Formula, Symmetry, Functional, Result
columbite-type cadmium metavanadate, -, r2SCAN, formation energy -2.28 eV per atom
Y2C3Se, No. 12, r2SCAN, net magnetic moment 0.00 μB per atom
Au2Cu2O3, No. 141, r2SCAN+rVV10, largest atomic moment 0.59 μB; magnetisation 0.00 T; lead of parallel spins over the best other order -36.4 meV per magnetic atom
Mn3Zn2O8, No. 212, r2SCAN+U, bulk modulus 160 GPa
BiSi2O4, No. 5, r2SCAN, density 4.59 g/cm³; energy above competing phases 42 meV/atom; cohesive energy 5.83 eV/atom; states at Fermi level 0.02 per eV per atom
HgRb2Cs2S2, No. 166, r2SCAN+rVV10, density 4.52 g/cm³; energy above competing phases 64 meV/atom; cohesive energy 2.48 eV/atom
RuAl2O5, No. 164, r2SCAN, calculated band gap 0.00 eV
ZrAu2NiO4, No. 12, r2SCAN+U, density 9.36 g/cm³; energy above competing phases 111 meV/atom